DFT results

With ωB97M-V//ωB97X-D3(BJ), we obtain for the gas-phase ion-pair formation e⁻ + SiEt4 → SiEt3⁺ + C2H5⁻ + e⁻ (remark: not checked against measurements) a minimum energy thermochemically required for the reaction at 0 K of 9.93 eV.
Calculations on the reaction Ru(tmm)(CO)3 → Ru(tmm)(CO)2* + CO* (Ru(tmm)(CO)3 = tricarbonyl(trimethylenemethane)ruthenium) at a full inhibitor layer of 1-hexyne (bound by BuCCH → C6H9* + ½ H2; 6.1 per nm²) on Cu(111) (clean surface) (1.48 nm² surface unit cell) with r2SCAN+rVV10 (remark: not checked against measurements; a surface atom is drawn up, over an unknown barrier; from a constrained structure, not a true saddle; its electronic state is in doubt) yield an energy of the transition state with respect to the separated reactants of 3.27 eV, a ΔE‡ (from the adsorbed state) of 3.58 eV and a TS energy on the inhibited surface relative to that on the uninhibited surface, each at its best site of 4.02 eV.
Calculations on the gas-phase dissociative electron attachment e⁻ + Mo(NtBu)2Me2 → Mo(NtBu)Me2 + NtBu⁻ with ωB97M-V//ωB97X-D3(BJ) (remark: not checked against measurements; the double hybrid and the other functionals disagree) yield a minimum energy thermochemically required for the reaction at 0 K of 4.65 eV.
Calculations on gaseous Ru(PhEt)⁺ (doublet, cation of: (ethylbenzene)ruthenium) with PBE0-D3(BJ)//ωB97X-D3(BJ) yield an electronic energy difference E(quartet) − E(doublet) of 0.41 eV.
Calculations on the reaction In* + 3 F* + Sn(acac)2(g) → In vacancy + InF2(acac)(g) + SnF(acac)(g) at a top In atom (originally bonded to 3 O and 3 F) on fluorinated bixbyite In2O3(111), with 3.4 F per nm² (1.78 nm² cell) with ωB97M-V//r2SCAN+rVV10 (remark: r2SCAN+rVV10 missed its lab check on which materials etch) yield a ΔE_overall per atom removed of 5.53 eV.
With RPBE, we obtain for Si at the Σ5 (001) twist grain boundary in fcc Ir (one solute atom per 0.74 nm²) (remark: only its sign in r2SCAN was checked against measurements) a Rice-Wang change in work of separation per solute atom, solute at its most stable site on either fracture surface (negative if embrittling) of -1.07 eV.
With r2SCAN, we obtain for silicon at the Σ13 (510)[001] symmetric tilt boundary of body-centered cubic Mo (1 solute atom per 0.76 nm²) (remark: not checked against measurements) a FS segregation energy with the solute in its most stable site on either fracture surface, substitutional site in bulk Mo as zero (negative = bound) of -1.80 eV.
Calculations on an O atom (bonded to 2 In and 2 Zn; 3.61 Å from the defect) at interstitial H (charge +1; as a hydroxyl; nearest metals Zn at 2.5 Å, Zn at 2.7 Å, Zn at 2.8 Å, In at 2.9 Å and Ga at 3.6 Å) in amorphous In-Ga-Zn oxide (In:Ga:Zn = 4:2:3) with LAK on r2SCAN geometries (remark: such values missed their lab check; a learned potential made the glass) yield a C_Q(¹⁷O) of -2.70 MHz.
Calculations on SiH on Ni-terminated delta-Ni2Si(100), cell setting b < a < c (1.05 nm² surface supercell) with RPBE//rev-vdW-DF2 (remark: not checked against measurements; the surface itself rearranges; at best metastable in rev-vdW-DF2) yield a mean reaction energy per adsorbate for forming the adlayer from SiH4(g) and H2(g), at 17.2 nm⁻² of 0.25 eV.
With B2GP-PLYP-D3(BJ)//ωB97X-D3(BJ), we obtain for O⁺ fragment ion production via e⁻ + SbO(OH)2 → Sb(OH)2 + O⁺ + 2e⁻ in the gas phase (remark: not checked against measurements) a minimum energy thermochemically required for the reaction at 0 K of 16.79 eV.
Calculations on the gas-phase reaction MoI4 → MoI3 + I with a collision-limit estimate on ωB97M(2)//PBE0-D3(BJ) (remark: not checked against measurements) yield an upper bound on log10(k∞/s⁻¹) at 200 °C of -8.3, an upper bound on log10(k∞/s⁻¹) at 300 °C of -3.8 and an upper bound on log10(k∞/s⁻¹) at 400 °C of -0.7.
Calculations on the gas-phase dissociative ionization e⁻ + SiH2(AsH3) → SiH(AsH3)⁺ + H + 2 e⁻ with B2GP-PLYP-D3(BJ)//ωB97X-D3(BJ) (remark: not checked against measurements) yield a minimum energy thermochemically required for the reaction at 0 K of 9.93 eV.